## Mo Σ3(112) grain boundary with C at interstitial site 1 (2-fold supercell)
PET-MAD (a learned potential) results
segregation energy per point defect: -1.28 eV
grain boundary energy: -0.256 J/m^2
grain boundary expansion: 0.300 Å

## sample 4 of the junction between amorphous Hf₀.₅₀Si₀.₅₀ and the underlying Si with one Se atom in an interstice of the film (site 3, coordination shell of 2 Hf and 5 Si)
HSE06 + SOC results
segregation energy E_seg from the bulk: -0.677 eV
ΔΦBn: -0.0448 eV